DFT results

K3H2F in Immm, at 3 GPa by SG4 → calculated bandgap 3.83 eV
ScAgS2 in #113 by PET-OMAD-S (machine-learned potential) (remark: without LO-TO splitting) → top zone-centre optical mode 313 cm⁻¹
ordered Ba0.75Sr0.25Cl2 in #221 by PET-MAD-S 1.6 (machine-learned potential) → E_f -2.95 eV atom⁻¹
TiNbCuAl3 in #160 by PET-OMAD-S (machine-learned potential) → lowest zone-center optical phonon frequency (negative if imaginary) 100.3 cm⁻¹
Pd4AuCuSn2 in #38 by DFT (LDA) → density of states N(E) averaged over approximately E_F ± 0.2 eV 0.422 states/eV per atom
Al in #191 by DFT (r2SCAN) → density ρ 2.717 g/cm³, average nearest-neighbor distance ⟨d_NN⟩ 2.671 Å, cell length a 4.562 Å, c 2.745 Å, mean distance between the Al site and its first-shell neighbors 2.876 Å; vs measured: Al (fcc, Fm-3m): density = 2.7 g/cm³
ordered Ba0.25Ca0.75Te in #123 by SevenNet-l3i5+D3(BJ) (machine-learned potential) → lowest zone-center optical phonon frequency (negative if imaginary) 30.08 cm⁻¹
full-Heusler MnPd2Ge by DFT (r2SCAN) → density ρ 9.547 g/cm³, average nearest-neighbor distance ⟨d_NN⟩ 2.679 Å, cell length a 6.187 Å, ⟨d_NN⟩ (Ge site, 8-fold coordination) 2.679 Å; vs measured: a = 6.182 Å (L2_1, partially disordered)